DFT results

According to SevenNet-0 (machine-learned potential), NaCo5O3F5 [Cm, No. 8] (-1.5% uniaxial strain along [010]) (remark: not the ground state) has an average volume per atom of 12.1 Å3/atom.